Simulation summary

Task: estimate the LDA result for the (010) surface of CuGe2As3 (space group Imm2) (5.9 Å film).
Answer: density of states within about 0.2 eV of the Fermi level 0.217 states/eV per atom

Q: What does vdW-DF-C09 give for a film with its surfaces parallel to the (100) planes of Au4Ag5In (slab thickness of about 7 Å, indexed in the ordered cell, Ag atoms nearest the surface replaced with Pt) (remark: doubtful)?
A: The density of states within about 0.2 eV of the Fermi level is 0.272 states/eV per atom.

Q: What does r²SCAN give for a film with its surfaces parallel to the (0001) planes of CaY3 (film thickness ca. 11 Å, {0001} surface in the underlying hexagonal setting)?
A: The density of states within about 0.2 eV of the Fermi level is 2.543 states/eV per atom.

Q: What does r2SCAN+rVV10 give for XA-type Fe2CoSi?
A: The density of states within about 0.2 eV of the Fermi level is 0.507 states/eV per atom, the mean Fermi velocity is 3.881 10⁵ m/s, the spin polarisation near the Fermi level is -5.46 % and the largest spin moment on one atom is 2.824 μB.

Q: What does LDA give for a (110)-oriented β-tungsten surface (slab thickness = 15.1 Å)?
A: The density of states within about 0.2 eV of the Fermi level is 0.795 states/eV per atom.

Task: estimate the HSE06 result for a (11-20)-oriented TiVMo2N4 surface (space group #156) (slab thickness = 5.6 Å).
Answer: density of states within about 0.2 eV of the Fermi level 0.313 states/eV per atom

Q: What does r²SCAN give for a (100)-oriented Zr4N5 surface (space group #87) (slab thickness = 10.8 Å)?
A: The density of states within about 0.2 eV of the Fermi level is 0.156 states/eV per atom.

Task: estimate the GGA-PBEsol result for the (101) surface of Nb4CoAs (space group P4/mcc) (7.8 Å film).
Answer: density of states within about 0.2 eV of the Fermi level 0.962 states/eV per atom